tetragonal SrInAlTe4 (P4/nbm, No. 125) / r²SCAN+rVV10 / electron effective mass: 0.24 m_e
rhombohedral KLiHg2Cl6 (R-3, No. 148) / r²SCAN+rVV10 / electron effective mass: 0.65 m_e
orthorhombic Mg2CrO2(BO3) (Pbam, No. 55) / r²SCAN+U / electron effective mass: 3.60 m_e
Cs3SrMn2Br9 (P-3m1) / r²SCAN+U+rVV10 / electron effective mass: 0.45 m_e
triclinic C12H9N3O2S (P-1, No. 2) / r²SCAN+rVV10 / electron effective mass: 4.30 m_e
monoclinic CsHgVBr6 (C2, No. 5) / r²SCAN+U+rVV10 / electron effective mass: 15.00 m_e
RbAuBr2Cl2 (C2/c) / r²SCAN+rVV10 / electron effective mass: 5.70 m_e
rhombohedral Ba3AgBiO6 (R-3c, No. 167) / r2SCAN / electron effective mass: 0.52 m_e
monoclinic Na3Tl3OsO8 (C2/m, No. 12) / r2SCAN / electron effective mass: 0.84 m_e
orthorhombic CsLa2CuSe3S (Cmcm, No. 63) / r²SCAN+rVV10 / electron effective mass: 0.66 m_e
stannite-type Cu2HgSnSe4 / HSE06 + SOC / electron effective mass: 0.05 m_e
monoclinic CsBiGeO4 (P21/m, No. 11) / r2SCAN / electron effective mass: 1.10 m_e
RbTlBe2F8 (C2/m) / r2SCAN / electron effective mass: 1.60 m_e
monoclinic C19H17ClO (P21, No. 4) / r²SCAN+rVV10 / electron effective mass: 22.00 m_e
trigonal FrTl3Br8 (P-3m1, No. 164) / r²SCAN+rVV10 / electron effective mass: 0.41 m_e
orthorhombic Ga2Te3 (gallium(III) telluride) (Imm2, No. 44) / r²SCAN+rVV10 / electron effective mass: 0.26 m_e [experimental value: Ga2Te3 (α, cubic, F-43m): electron mass 0.39 m_e]
PrCdSbO (P4/nmm) / r2SCAN / electron effective mass: 1.20 m_e
tetragonal NaAcCd2O4 (I4/mmm, No. 139) / r2SCAN / electron effective mass: 0.19 m_e
monoclinic Tl3Sm2TmSe6 (C2/m, No. 12) / r²SCAN+rVV10 / electron effective mass: 0.81 m_e
RbKH2Cl4 (I422) / r2SCAN / electron effective mass: 0.44 m_e
triclinic C12H10N2O3 (P-1, No. 2) / r²SCAN+rVV10 / electron effective mass: 6.60 m_e
rhombohedral CsNaHg2Br6 (R-3, No. 148) / r²SCAN+rVV10 / electron effective mass: 0.60 m_e
monoclinic Eu2SiSe4 (P21/m, No. 11) / r²SCAN+rVV10 / electron effective mass: 0.50 m_e
monoclinic HoP5O14 (C2/c, No. 15) / r2SCAN / electron effective mass: 0.55 m_e